DFT results

| compound | symmetry | case | theory | remark | result |
|---|---|---|---|---|---|
| Cu1 Ir1 Ti2 | P4/mmm | on the lattice of Ti2CoCu | vdW-DF-C09 | - | electronic DOS in a window of about ±0.2 eV centered on the Fermi energy 0.827 states/eV per atom; average electron speed at the Fermi level 2.334 10⁵ m/s |
| Hf1 Nb1 O8 Zr2 | Cm | - | PBEsol | doubtful | electronic DOS in a window of about ±0.4 eV centered on the Fermi energy 0.280 states/eV per atom |
| S2 Sb2 Sn1 Te2 | - | 2D sheet, +1% biaxial strain in its plane | PBEsol | doubtful | conduction band minimum below the vacuum level 4.27 eV |
| As3 Ga1 Sc2 | Cmcm | at 6 GPa | RPBE | - | calculated band gap Eg 0.00 eV |
| Cd1 Mn3 Se4 | P3m1 | - | MACE-MPA-0 (machine-learned potential) | - | formation enthalpy -0.47 eV/atom |
| ordered Mg0.75Zn0.25Se | P3m1 | - | LDA | without LO-TO splitting | highest optical phonon frequency at Γ 332 cm⁻¹ |
| Cd1 S4 Se2 Zn5 | P3m1 | +1.6% uniaxial strain along [1-100] | PBE | - | electron effective mass 0.13 m0 |
| 413 MAX phase Ti4AlN3 | - | +3% uniaxial strain along [0001] | GFN1-xTB (tight binding) | - | strain energy 5.848 meV/atom; σ (uniaxial, tension positive) 5.885 GPa |